DFT results

1. GeSb2S4 (space group R3m): DFT-LDA (remark: doubtful: the gap is so narrow that the bands may be inverted) direction-averaged hole mass mh (harmonic mean) 0.165 m_e
2. Mg2ZnO3 (space group I4/mmm), +1.6% biaxial strain in the (001) plane, other dimensions held: GLLB-SC direction-averaged hole mass mh (harmonic mean) 1.033 m_e